Simulation summary

Ir1 Mg1 Pt1 Ti1 [No. 119] was studied in vdW-DF-cx, where its density of states within about 0.4 eV of the Fermi energy equals 0.376 states/eV per atom.
A substitutional Mn impurity at the Mg site (MnMg) in rocksaline MgMoN2 (doped with 12.5% manganese) was studied in DFT-r2SCAN, where its M_tot per cell equals 5 μ_B and its largest on-site spin moment equals 4.121 μ_B.
Within DFT (LDA), the Ag1 S2 Y1(110) surface [No. 12] (11.5 Å thick film) is found to have a computed minimum vertical band gap of 2.136 eV.
Within TASK, Cl substituting for F in InCdGaF6 [P312] (1 in 18) is found to have a computed widest DOS gap near the Fermi level EF of 4.543 eV and a computed occupied-unoccupied gap of 4.543 eV.
Within DFT-PBEsol, a substitutional La impurity at the Yb site (LaYb) (site 1 of 3) in Au3 Yb7 [No. 186] (site fraction 1/28) (remark: doubtful: two programs disagree under PBEsol) is found to have a density of states within about 0.4 eV of the Fermi energy of 6.345 states/eV per atom.
Au4InBiSb2 [I4/mmm] was studied in DFT-HSE06, where its density of states within about 0.4 eV of the Fermi energy equals 0.400 states/eV per atom.
A substitutional Sc impurity at the Pd site (ScPd) in In1 Pd3 [No. 221] (site fraction 1/24) was studied in WC, where its density of states within about 0.4 eV of the Fermi energy equals 0.530 states/eV per atom.
A substitutional Hf impurity at the Nb site (HfNb) (14-fold site) in C1 Ga1 Nb3 [No. 63] (site fraction 1/18) was studied in r²SCAN+rVV10+SOC, where its density of states within about 0.4 eV of the Fermi energy equals 0.427 states/eV per atom.